Simulation summary

When BaCa2Mg (I4/mmm) is calculated with DFT-r2SCAN, the interband ε2 (3 eV) is 4.6 and the interband ε2 (5 eV) is 3.0.

We ran DFT-r2SCAN on Ba2Pd3CuGa4 (P-4m2) and found that its interband ε2 (0.5 eV) is 79, its interband ε2 (0.75 eV) is 50, its interband ε2 (1 eV) is 33, its interband ε2 (1.25 eV) is 27, its interband ε2 (1.5 eV) is 26 and its interband ε2 (2 eV) is 15.

We ran DFT-r2SCAN on HfZn2In (P4/mmm) and found that its interband ε2 (3 eV) is 17 and its interband ε2 (5 eV) is 14.

When ordered Hf0.5Zr1.5Cu (P4mm) is calculated with DFT-r2SCAN, the interband ε2 (3 eV) is 13 and the interband ε2 (5 eV) is 10.

When ErAlGe (Cmcm) is calculated with DFT-r2SCAN, the interband ε2 (3 eV) is 19 and the interband ε2 (5 eV) is 11.

When Ni2RuGa3 (P4/mmm) is calculated with DFT-r2SCAN, the interband ε2 (3 eV) is 8.9 and the interband ε2 (5 eV) is 9.9.

We ran DFT-r2SCAN on Sr2Ir3ZnGa4 (P-4m2) and found that its interband ε2 (3 eV) is 10 and its interband ε2 (5 eV) is 5.0.

When Hf6Cu7Zn16 (Fm-3m) is calculated with DFT-r2SCAN, the interband ε2 (3 eV) is 10 and the interband ε2 (5 eV) is 9.7.

When Ba2Pd2Si (Fdd2) is calculated with DFT-r2SCAN, the interband ε2 (3 eV) is 8.5 and the interband ε2 (5 eV) is 6.5.

We ran DFT-r2SCAN on BaPt2Zn3 (C2/m) and found that its interband ε2 (0.5 eV) is 67, its interband ε2 (0.75 eV) is 54, its interband ε2 (1 eV) is 42, its interband ε2 (1.25 eV) is 35, its interband ε2 (1.5 eV) is 22 and its interband ε2 (2 eV) is 13.

When ScGa3Al2 (Cmmm) is calculated with DFT-r2SCAN, the interband ε2 (3 eV) is 21 and the interband ε2 (5 eV) is 6.4.

When YMg2Al (P4/mmm) is calculated with DFT-r2SCAN, the interband ε2 (0.5 eV) is 59, the interband ε2 (0.75 eV) is 34, the interband ε2 (1 eV) is 25, the interband ε2 (1.25 eV) is 20, the interband ε2 (1.5 eV) is 15 and the interband ε2 (2 eV) is 18.